Simulation summary

When Pa2SrSe6 (space group P-31m) is calculated with r2SCAN+rVV10, the calculated direct gap E_g,dir with spin-orbit coupling included is 1.47 eV. When La3Ag2Al7 (space group R-3m) is calculated with r2SCAN, the real part of the dielectric function at 633 nm is -2.9 and the optical dielectric constant (imaginary part, 633 nm) is 33. We ran HSE06 on PtNaCsSb2 (space group Cmcm) and found that its calculated smallest valence-to-conduction band separation at the same k-point is 1.17 eV, its calculated E_g^SOC is 0.99 eV and its calculated direct gap E_g,dir with spin-orbit coupling included is 1.13 eV. When Au2Pd2Ca3 (space group C2/m) is calculated with r2SCAN, the unscreened Drude plasma frequency ħω_p is 4.72 eV, the minimum unscreened ħω_p over polarizations is 4.12 eV, the lowest plasmon frequency is 8.70 eV, the plasmonic quality factor −ε_1/ε_2 at 633 nm is 0.86, the opaque-surface solar absorptance α_sol is 40 % and the daylight transmittance of a 10 nm film is 51 %. We ran r2SCAN on MgZn14Ga (space group Amm2) and found that its L* (CIELAB colour) is 93, its CIELAB a* is 0.00, its b* is -2 and its chroma (C*_ab) is 2. When IrRu2 (space group Cmcm) is calculated with r2SCAN, the average Bader charge of Ru is 0.17 e and the average Bader charge of Ir is -0.33 e. We ran r2SCAN on neodymium carbodiimide (space group C2/m) and found that its volume is 14 A^3/atom. We ran r2SCAN+rVV10 on Tl3LaY2Te6 (space group C2/m) and found that its nearest-neighbour bond length d(Y–Te) is 3.09 angstrom, its nearest-neighbour bond length d(La–Te) is 3.20 angstrom and its nearest-neighbour bond length d(Tl–Te) is 3.39 angstrom.